Simulation summary

[DD-r²SCAN] α-quartz SiO2 [#154], carbon-hydrogen pair (C_Si–H_i), net spin 1 μB at charge 0 and 0 μB at charge -1, in a metastable form at charge 0 (remark: one charge is never the lowest (negative U); such barriers missed their lab check, and real ones can be far lower): classical activation energy for electron capture at charge 0, from the CC diagram = 0.25 eV, Marcus-theory energy barrier to electron capture, initial charge 0 = 0.13 eV
[r²SCAN+rVV10] single Cu atom adsorbed on the Au(111) surface at a biaxial tensile strain of 1.5%: exchange-reaction energy with a surface atom = -0.201 eV